Calculated properties

Formula, Space group, Method, Result
SrZn4Ga2 intermetallic, "Cmmm, No. 65", r2SCAN, "electrons per atom (filled shells, Zn 3d) 10; band centre from the Fermi level (filled shells, Zn 3d) -7.74 eV; electrons per atom (filled shells, Ga 4s) 1.5; band centre from the Fermi level (filled shells, Ga 4s) -6.68 eV; electrons per atom (filled shells, Ga 4p) 3.2; band centre from the Fermi level (filled shells, Ga 4p) -2.83 eV"
K2VCl4F2, "C2/m, No. 12", r2SCAN+U+rVV10, "electrons per atom (filled shells, K 3p) 6.0; band centre from the valence band top (filled shells, K 3p) -11.42 eV; electrons per atom (filled shells, V 3d) 3.0; band centre from the valence band top (filled shells, V 3d) -2.93 eV; electrons per atom (filled shells, Cl 3p) 5.5; band centre from the valence band top (filled shells, Cl 3p) -1.54 eV"
Hf6NiAl2 intermetallic, "P-62m, No. 189", r2SCAN, "electrons per atom (filled shells, Hf 5d) 3.0; band centre from the Fermi level (filled shells, Hf 5d) -1.65 eV; electrons per atom (filled shells, Ni 3d) 8.7; band centre from the Fermi level (filled shells, Ni 3d) -2.73 eV; electrons per atom (filled shells, Al 3p) 2.4; band centre from the Fermi level (filled shells, Al 3p) -2.27 eV"
potassium lead tin chloride (K2PbSnCl6), "R3, No. 146", r2SCAN+rVV10, "electrons per atom (filled shells, K 3p) 6.0; band centre from the valence band top (filled shells, K 3p) -12.60 eV; electrons per atom (filled shells, Pb 6s) 1.9; band centre from the valence band top (filled shells, Pb 6s) -6.63 eV; electrons per atom (filled shells, Pb 6p) 1.3; electrons per atom (filled shells, Sn 5s) 1.9"